Calculated properties

Within DFT-r2SCAN, Tl-doped GaAs (F-43m, 6.25% of Ga sites substituted, 1.4×10²¹ cm⁻³) (periodic neutral impurities, r2SCAN lattice of the undoped host, spin-orbit coupling neglected) (remark: not checked against measurements) is found to have a conduction band energy at the L point with respect to the CBM in the pristine host of 0.411 eV and a doping shift ΔE_L − ΔE_c of the CB valley at L relative to the band edge of 0.004 eV.